compound	space group	method	result
trigonal KP₂N₃F₂	P31m	HSE06 hybrid DFT	calculated minimum vertical gap between the valence and conduction bands 7.07 eV
hexagonal K₃Ba₃VAs₄	P6₃mc	r2SCAN meta-GGA	largest atomic magnetic moment 1.82 Bohr magnetons; spontaneous magnetization 0.06 T; energy of the lowest non-ferromagnetic order relative to the ferromagnetic state 4 meV per magnetic atom